magnesium indium sulfide (P-42m) by PBEsol+D3(BJ) -> electron effective mass 0.21 electron masses
RbLaO2 (P6_3/mmc) by MACE-MPA-0 (machine-learned potential) -> bulk modulus 62 GPa
Sc4CuAgGa6 (Fmm2) by AM05 -> density of states within about 0.4 eV of the Fermi level 0.548 states/eV per atom
BaLuPd2Ga2 (P-3m1) by r2SCAN+SOC -> formation energy -0.80 eV per atom
YGaSe3 (R3m) by r2SCAN+D3(BJ) -> formation energy -1.40 eV per atom
Sc6Sn2C (Fm-3m), on the lattice of Sc6Sn2O by HSEsol -> calculated band gap 0.00 eV
MgCdSi2P4 (I-4), (001) plane strained biaxially by -2.4% by HSE06 -> calculated band gap 2.37 eV
FrK2I2Cl (Cm) by AM05 (remark: doubtful) -> hole mass (harmonic mean over directions) 1.869 m_e
La2CoRh2Ni (C2/m), [010] axis strained uniaxially by +0.8% by PBEsol -> volume 16.8 Å³ per atom
Sn2GeSi (Pmm2) by PET-OMat-S (machine-learned potential) -> bulk modulus 48 GPa
CdPbSeTe (P3m1), at 1.5 GPa by vdW-DF3-opt1 -> volume 31.5 Å³ per atom
Hg6ZnS2Se5 (R3m) by MACE-MPA-0+D3(BJ) (machine-learned potential) (remark: without LO-TO splitting) -> highest zone-center phonon 252 cm⁻¹
Cd5Se3Te2 (R3m) by Stillinger-Weber (force field) (remark: without LO-TO splitting) -> highest zone-center phonon 247 cm⁻¹
CsIrSe2 (P63/mmc), on the lattice of CsIrS2 by r2SCAN -> calculated band gap 1.37 eV
Y2Ni8SnGe (Immm) by PET-OMat-S (machine-learned potential) -> volume 14.6 Å³ per atom
La2SeSO6Cl2 (Pm) by DD-r2SCANH -> calculated band gap 7.44 eV